r²SCAN gives a LaPd2SbP(101) slab in P4/nmm, #129 (La-terminated, with PdP beneath) a surface relaxation Δz of the outer La atoms (relative to the slab center, outward positive) of -0.32 Å.

r²SCAN predicts that an orthorhombic Gd2TiO5(101) slab (O-terminated, with Ti beneath) has a surface relaxation Δz of the outer O atoms (relative to the slab center, outward positive) of -0.42 Å.

r²SCAN predicts that a manganese tetraboride(010) slab in Pnnm, #58 (B-terminated, with B and Mn beneath) has a surface relaxation Δz of the outer B atoms (relative to the slab center, outward positive) of 0.03 Å.

r²SCAN+rVV10 gives a Sb3Se4(001) slab in C2/m, #12 (Se-terminated, with Sb beneath) a surface relaxation Δz of the outer Se atoms (relative to the slab center, outward positive) of 0.01 Å.

r²SCAN gives the (20-1) surface of Hf2Nb2C3 in C2/m (ending in Hf over C) a surface relaxation Δz of the outer Hf atoms (relative to the slab center, outward positive) of -0.18 Å.

r²SCAN gives a Ti3SiC(010) slab in Cmcm, #63 (terminated by a half layer of Si, with 2 Ti beneath) a surface relaxation Δz of the outer Si atoms (relative to the slab center, outward positive) of -0.21 Å.

r²SCAN predicts that a Hf2ZrC3(10-12) slab in P-3m1, #164 (Hf2ZrC3-terminated, with Hf2ZrC3 beneath) has a surface relaxation Δz of the outer C atoms (relative to the slab center, outward positive) of -0.01 Å, a surface relaxation Δz of the outer Hf atoms (relative to the slab center, outward positive) of -0.10 Å and a surface relaxation Δz of the outer Zr atoms (relative to the slab center, outward positive) of -0.06 Å.

r²SCAN+rVV10 gives a Ge3F8(10-2) slab in P2_1/c, #14 (GeF-terminated, with F beneath) a surface relaxation Δz of the outer F atoms (relative to the slab center, outward positive) of -0.02 Å and a surface relaxation Δz of the outer Ge atoms (relative to the slab center, outward positive) of -0.05 Å.

r²SCAN gives a LaPdGa(100) slab in Pnma, #62 (La-terminated, with Ga beneath) a surface relaxation Δz of the outer La atoms (relative to the slab center, outward positive) of -0.17 Å.

r²SCAN+U predicts that a SrCrP2O7(100) slab in P2_1/c, #14 (Sr-terminated, with O beneath) has a surface relaxation Δz of the outer Sr atoms (relative to the slab center, outward positive) of -0.34 Å.

r²SCAN predicts that a LaBiO4(010) slab in C2/c, #15 (terminated by 2 O, with La beneath) has a surface relaxation Δz of the outer O atoms (relative to the slab center, outward positive) of -0.08 Å.

r²SCAN gives a Cr2B3(010) slab in Cmcm, #63 (Cr-terminated, with B beneath) a surface relaxation Δz of the outer Cr atoms (relative to the slab center, outward positive) of -0.13 Å.